At the r2SCAN + SOC level, K2ZrAs2 (No. 72) shows a spin splitting ΔE_VB of 0.00 meV, a spin-splitting parameter α of the valence band of 0.00 eV Å, a spin-splitting energy ΔE (CB) of 0.00 meV and a linear spin-splitting coefficient of the conduction band of 0.00 eV Å. According to r2SCAN + SOC, Ba2CaTc2N6 (No. 12) has a spin splitting ΔE_VB of 0.00 meV, a spin-splitting parameter α of the valence band of 0.00 eV Å, a spin-splitting energy ΔE (CB) of 0.00 meV and a linear spin-splitting coefficient of the conduction band of 0.00 eV Å. According to r2SCAN + SOC, ZrBr4 (zirconium(IV) bromide) (No. 13) has a spin splitting ΔE_VB of 0.00 meV, a spin-splitting parameter α of the valence band of 0.00 eV Å, a spin-splitting energy ΔE (CB) of 0.00 meV and a linear spin-splitting coefficient of the conduction band of 0.00 eV Å. At the r2SCAN + SOC level, Na2Bi(CO3)(PO4) (No. 11) shows a spin splitting ΔE_VB of 0.00 meV, a spin-splitting parameter α of the valence band of 0.00 eV Å, a spin-splitting energy ΔE (CB) of 0.00 meV and a linear spin-splitting coefficient of the conduction band of 0.00 eV Å.